Calculated properties

fcc Rh(111) / ~10 Å melt-quenched Ta$_{2}$N / fcc Rh(111) junction, selected as lowest-energy of 3 small samples, stacking from the bottom, close-packed rows parallel, aligned leads by LAK + Landauer transport (remark: the same calculation in r2SCAN missed its lab check on sharp joins of pure metals; a learned potential made the glass; the film has at least partly crystallized) => RA product 3.18 fΩ m², average reflection probability R 87.7 %, conductance per area from the Landauer formula 0.2756 ×10¹⁵ S/m²
ZrCl4 adsorbed on GaAs(100)-(2×2), ending in As-S pairs, coverage 0.78 per nm², intact by r2SCAN+rVV10 (remark: not checked against measurements) => electronic adsorption energy ΔE$_{ads}$, exothermic negative -0.92 eV
amorphous In-Zn oxide (In:Zn = 2:1), In atom (bonded to 5 O; 3.59 Å from the defect) at an O vacancy (charge +2; the missing O was bonded to 3 In and 1 Zn; nearest metals In at 2.3 Å, In at 2.5 Å, In at 2.6 Å, In at 2.8 Å and Zn at 2.9 Å) by DFT (r2SCAN) (remark: such values missed their lab check, which had only other elements; a learned potential made the glass; includes a lasting rearrangement of the glass; the sign means little, as η is near 1) => indium-115 quadrupolar coupling C_Q 162 MHz, quadrupolar asymmetry parameter η$_{Q}$ 0.94
ScAl [Pm-3m], isolated 1.91 nm thick (110) slab, number of atomic layers N = 8 by PBEsol on rescaled r2SCAN geometries (remark: this method missed its lab check on elements' work functions) => workfunction ϕ 3.66 eV
gas-phase dissociative electron attachment e⁻ + Ti(vinyl)(NMe2)3 → Ti(vinyl)(NMe2)2 + NMe2⁻ by PBE0-D3(BJ)//ωB97X-D3(BJ) (remark: not checked against measurements) => thermodynamic energy threshold E$_{thr}$ at 0 K 2.90 eV
amorphous In-Ga-O with In:Ga = 2:1, O atom (bonded to 2 In and 1 Ga; 3.21 Å from the defect) at an O vacancy (charge 0; the missing O was bonded to 1 In and 2 Ga; nearest metals Ga at 1.5 Å, In at 2.1 Å, Ga at 2.1 Å, In at 3.0 Å and In at 3.5 Å) by HSE06 on r2SCAN geometries (remark: such values missed their lab check; a learned potential made the glass) => ¹⁷O NMR quadrupolar coupling parameter C_Q 5.58 MHz
MoO$_{2}$I$_{2}$(a) → MoOI$_{2}$(a) + O(a) on the Mo(321) surface with a preadsorbed aluminum density of 5.4 atoms/nm², surface cell area 1.11 nm² by harmonic transition-state theory on optB88-vdW//rev-vdW-DF2 (remark: the same calculation in rev-vdW-DF2 missed its lab check on clean surfaces' barriers; it may split as it lands; may be too fast, as any rise to the separated fragments isn't counted) => log10 k$_{fwd}$ (s⁻¹) at 200 °C 9.8, log10 k$_{fwd}$ (s⁻¹) at 300 °C 10.3, log10 k$_{fwd}$ (s⁻¹) at 400 °C 10.7
In-N bond breaking by F⁻(aq) in InN modeled as an InCl$_{2}$(H$_{2}$O)-NHIn(OH)$_{2}$(H$_{2}$O) cluster, 3 added explicit waters, c(etchant) = 1 mol/L, via initial addition of the new group to the metal by PBE0-D3(BJ)/SMD//B3LYP-D4 (remark: this method missed its lab check; includes the metal's uptake of water; the metal may hold too few waters; forms with a further bridge, which can be much lower, were left out) => G$_{rel}$ of the reactant complex (RC) at 25 °C, with the infinitely separated reactants set to zero -11.7 kJ/mol, ΔG of TS1 for In-F bond formation at 25 °C with respect to the separate reactants 14.3 kJ/mol, relative Gibbs energy ΔG of the intermediate (bond uncleaved, incoming non-water group bound to the metal, 25 °C, separated reactants as zero) -18.8 kJ/mol, Gibbs energy of the In–N cleavage transition state (TS2) at 25 °C measured from the reactants at infinite separation 50.0 kJ/mol, G$_{rel}$ of the product complex (25 °C, reference: infinitely separated reactants) -25.0 kJ/mol
Al(CH3CH(CH2)CH3)I2 adsorbed on Al/Cu-terminated η2-CuAl(001) (axes b < c < a) by detailed balance with unit sticking on RPBE//rev-vdW-DF2 (remark: the same calculation in rev-vdW-DF2 missed its lab check on binding energies) => base-10 logarithm of the desorption rate constant in s⁻¹ at 200 °C 6.7, base-10 logarithm of the desorption rate constant in s⁻¹ at 300 °C 8.6, base-10 logarithm of the desorption rate constant in s⁻¹ at 400 °C 10.0
low-quartz SiO$_{2}$(0001) with 9.7 geminal silanols per square nanometre, in which 6.3 OH per square nanometre have been exchanged for Cl, one impact of a neutral 50 eV Ar atom, along the surface normal, aiming point 0.1 Å from the uppermost Si atom, trajectory missing Cl 2.7 Å above the top by 1.97 Å and H 1.7 Å above the top by 1.32 Å, 0 K slab, depth d > 0 below the host's highest atom, d < 0 above it by r2SCAN molecular dynamics (remark: the total energy wasn't well conserved; one trajectory, not a mean) => projectile kinetic energy at 0.8 fs 50.01 eV, projectile kinetic energy at 5 fs 49.92 eV, projectile kinetic energy at 9.2 fs 49.47 eV, projectile kinetic energy at 13.4 fs 48.07 eV, projectile kinetic energy at 17.7 fs 46.08 eV, projectile kinetic energy at 22.1 fs 45.49 eV
bixbyite In$_{2}$O$_{3}$ [Ia-3], W on the In site adjacent to Zn on the In site, most stable geometry for each charge state by hybrid DFT (HSE06) (remark: not checked against measurements) => charge-state +2 relaxation volume, Fermi level pinned to the valence band edge -3.6 Å³, relaxation volume of the defect with charge +2, electron chemical potential at the CBM 8.3 Å³, min. slope of formation energy vs. (001) biaxial tensile strain across orientational variants of the defect, q = +2, E$_{F}$ = VBM 6 meV/%, upper bound over defect orientations of the formation energy change per unit tensile biaxial strain in the (001) plane, charge +2, Fermi level at VBM 62 meV/%, lowest slope of formation energy vs. tensile strain among defect orientations, uniaxial stress along [110], charge +2, Fermi level at the valence band maximum -15 meV/%, strain coefficient of the formation energy (tension positive) for uniaxial loading along [110] with free lateral relaxation, most positive over orientations, charge +2, Fermi level at E$_{V}$ 31 meV/%
hydrolysis by water of the Si-Si bond of SiH$_{3}$-SiH$_{3}$ in aqueous solution (cluster model of silicon), 2 additional explicit water molecules, pure water, direct pathway without an adduct by ωB97M-V/SMD//B3LYP-D4 (remark: this method missed its lab check) => electronic energy of the reactant complex relative to the isolated reactants -14.6 kJ/mol, electronic energy of the transition state relative to the separated reactants (Si-O forms, Si-Si breaks and H transfer) 104.2 kJ/mol, E$_{elec}$(PC) rel. to isolated reactants -90.0 kJ/mol
N diffusion along the coincidence interface between Cu (111) and Ru (0001), 13:12 coincidence cell, rotation angle 16.1°, Ru strained by -2.7% and -2.7% by DFT (r2SCAN) (remark: this method missed its lab check; an idealized interface; metastable, as the host can rebuild around the defect) => Arrhenius activation energy for diffusion along [-101], including any point-defect formation term 1.24 eV, Arrhenius activation energy for diffusion along [1-21], including any point-defect formation term 1.24 eV, change in diffusion activation energy from bulk to boundary (direction of lowest activation energy) 0.16 eV, activation energy in the easiest direction minus the bulk value, plus the segregation energy -1.55 eV
amorphous In-Zn oxide (In:Zn = 5:1), O atom (bonded to 3 In and 1 Zn; 3.34 Å from the defect) at interstitial H (charge +1; as a hydroxyl; nearest metals In at 2.6 Å, In at 2.8 Å, In at 2.9 Å, In at 2.9 Å and In at 3.1 Å) by DFT (r2SCAN) (remark: not checked against measurements; a learned potential made the glass; without the cell's charged background, about 0.2 eV higher per unit of positive charge; with the core hole its sign may differ) => initial-state O 1s core-level binding energy shift relative to the O average in the defect-free film 0.33 eV, initial-state chemical shift of the O 1s XPS binding energy from the same atom's defect-free value 0.01 eV
the reaction Rh(EtCp)(CO)2* + O* → Rh(CO)2* + cyclo[C(CH2CH3)(O)CHCHCHCH]* on Rh(111) precovered with 7.6 O per nm², 1.57 nm² cell by RPBE//rev-vdW-DF2 (remark: the layer rearranges into a higher form than its reference, and a lower one may exist; the layer has a lower arrangement that the search missed; the barrier may be too high, as the path starts above the reactants' lowest state; the search may have missed a lower arrangement of the layer; the path may rise further; the barrier may be too low, as DFT didn't follow the whole path; a lower path may have been missed; only an estimate, as no saddle converged) => energy barrier measured from the isolated adsorbed reactants 3.41 eV
clean Cu$_{2}$O(111) surface, C atom (bonded to 2 H and 2 C; one of 2 alike) of intact adsorbed Ru(EtCp)2, coverage 0.81 × 10¹⁴ cm⁻² by r2SCAN+rVV10 (remark: another termination may be more stable; the surface is metastable, as it has a lower form) => shortest C–H bond length 1.09 Å, longest C–H bond 1.10 Å, minimum C–C bond length 1.50 Å, longest C–C bond length 1.52 Å, vertical offset Δz from the highest non-H atom of the pre-adsorption surface 2.4 Å